At the r2SCAN+rVV10 + harmonic transition-state theory on rescaled rev-vdW-DF2 geometries and vibrations level, nitrogen outdiffusion at the ruthenium (0001) surface (the most weakly bound atom of an adsorbed layer of 5.2 N atoms/nm² (3 per cell), with the others left on the surface, from its most stable site up to 2.15 Å deep to that on the surface) (remark: not checked against measurements) shows a base-10 logarithm of the rate constant in s⁻¹ at 200 °C of 3.0, a base-10 logarithm of the rate constant in s⁻¹ at 300 °C of 4.8 and a base-10 logarithm of the rate constant in s⁻¹ at 400 °C of 6.1.
At the transition-state theory on r2SCAN+rVV10 level, the reaction Si-N + CH3OH → Si-OCH3 + H-N of one molecule with one Si-N bond in a-SiN:H with 20 at.% H (Si44N62H26 model) (at one 1.79 Å bond picked for a low transition state, with the attacked Si bonded to 1 H and 3 N, and the leaving N to 1 H and 2 Si at angles of 119° and 126° to the bond) (remark: not checked against measurements; the glass is a bond-switching model; may be several orders of magnitude too high; no tunnelling or back reaction) shows a log10 rate coefficient (s⁻¹, molecule already at the bond, 25 °C) of 8.1.